First-principles data

Q: What does HSE give for a neutral Hg-on-Te antisite (next to 2 Cd and 2 Hg) in BeCd2HgTe4 (Pmm2) (32-atom cell)?
A: The calculated maximum gap around the Fermi energy is 1.129 eV and the calculated highest occupied to lowest unoccupied eigenvalue gap is 1.129 eV.

Q: What does PBEsol+DMFT give for PdSbF₆ (Fm3̄m, cubic)?
A: The largest long-lived d-shell local moment in the paramagnetic state is 1.702 Bohr magnetons and the largest instantaneous d-electron local moment is 1.832 Bohr magnetons.

Q: What does HSE give for a slab cut parallel to the (100) plane of Mg-Ru-Sn compound Mg₂Ru₂Sn (thickness t ≈ 10 Å (ordered-cell indices), Cd substitution at the outermost Mg sites) (remark: doubtful: the cells may be in different spin or electronic states, so their differences needn't come from the stated change)?
A: The work function φ is 3.96 eV.

Q: What does PBEsol+U give for iron bismuth oxide (FeBiO₄) (Cmmm, orthorhombic)?
A: The magnetic moment is 0.84 μ_B/atom.

Q: What does HISS give for an oxygen atom occupying a fluorine lattice site in sodium tin fluoride (Na₂SnF₆) (P3̄1m, trigonal) (1 out of 36)?
A: The calculated maximum gap around the Fermi energy is 5.656 eV, the calculated highest occupied to lowest unoccupied eigenvalue gap is 5.656 eV, the total magnetization of the cell is 1 Bohr magnetons and the largest atomic spin magnetic moment is 0.872 Bohr magnetons.

Task: estimate the r²SCAN result for the (010) surface of Sc3FeC4 (Immm) (10.8 Å film) (remark: doubtful).
Answer: density of states within about 0.2 eV of the Fermi energy 0.462 states/eV per atom and near-EF spin polarization -7.53 %

Q: What does GGA-PBEsol give for the Er-Ru-Au-Sn compound Er₂Ru₃AuSn₂ (P4̄m2, tetragonal)?
A: The magnetic moment is 0.70 μ_B/atom.

Q: What does r²SCAN give for the (001) surface of AgAl (Fd-3m) (6.0 Å film)?
A: The work function φ is 4.35 eV.